hydroxylated (-111) face of monoclinic-phase HfO2 bearing 2.3 terminal and 2.3 bridging OH groups per square nanometer, surface O atom (bonded to 2 Hf; 0.7 Å below the adsorbate-free surface's top heavy atom) beside the adsorbed product of the step O-H* + (O)2Hf(NEtMe)2* → (O)3Hf(NEtMe)* + HNEtMe (earlier: Hf(NEtMe)4 binds at O-H and loses NEtMe as HNEtMe, then the grafted group loses NEtMe as HNEtMe to another O-H), adsorbed at a surface density of 0.76 × 10¹⁴ per cm² by r²SCAN+rVV10 (remark: the product may have lower forms) => smallest bonded O–Hf distance 1.93 Å, longest O–Hf bond 1.99 Å